AgBGeO4 in #82 was studied in DFT-HSE06, where its calculated VBM–CBM gap equals 3.62 eV. BaSr3SnGe3 in #25 was studied in HISS, where its calculated VBM–CBM gap equals 0.00 eV. Li2CdSnTe4 in I-4 was studied in SOGGA11, where its calculated VBM–CBM gap equals 1.51 eV. Within r2SCAN+rVV10, Sn2ZrSe5Te in Cm is found to have a calculated VBM–CBM gap of 0.00 eV. AuBC4N4 in P-43m (on the lattice of CuBC4N4) was studied in ωB97X, where its calculated VBM–CBM gap equals 10.07 eV. CsAcO2 in #194 was studied in DFT-r2SCAN, where its calculated VBM–CBM gap equals 3.29 eV. Within DFT-PBEsol, GeSi5 in #44 (-2.25% strain applied along the [010] axis) is found to have a calculated VBM–CBM gap of 0.19 eV. Within PBEsol+D3(BJ), Ag2BrI3 in Pm is found to have a calculated VBM–CBM gap of 0.00 eV. TiAlC2 in P4/mmm was studied in PBEsol+DMFT, where its calculated VBM–CBM gap equals 0.00 eV. Zr3CuAl3Sn2 in #189 (with the lattice vectors of Zr3CuAl3Ge2) was studied in DFT-PBEsol, where its calculated VBM–CBM gap equals 0.00 eV. Within GW (G₀W₀@r2SCAN), Na3HF2 in #71 (+1.6% strain applied along the [001] axis) is found to have a calculated VBM–CBM gap of 8.32 eV. Experimentally, TaNO (P21/c) has a band gap of 2.5 eV (approximate value). β-TaNO was studied in PBE0+SOC, where its calculated VBM–CBM gap equals 3.88 eV.